{"formula": "ordered Si0.5Ge0.5", "sg": "P63/mmc", "xc": "r2SCAN meta-GGA", "enthalpy of formation [eV per atom]": 0.47}
{"formula": "ordered Sn1.5Ge1.5As4", "sg": "R3", "case": "uniaxial strain ε = -1% along [0001]", "xc": "DFT (PBE)", "minimum optical phonon frequency ω_min at the Γ point (imaginary modes negative) [1/cm]": 33.47}
{"formula": "zinc metasilicate", "sg": "R32", "case": "-1% (0001) biaxial strain", "xc": "DFT (PBEsol)", "computed Eg^dir [eV]": 3.670}
{"formula": "La4PbSb2", "sg": "I-42d", "case": "+2.4% (001) biaxial strain, out-of-plane dimension fixed", "xc": "DFT (PBE)", "remark": "doubtful: the average over energy may be far from the value at the Fermi level itself, and can even change the other way", "N(E) within ~0.4 eV of EF [states/eV per atom]": 0.905}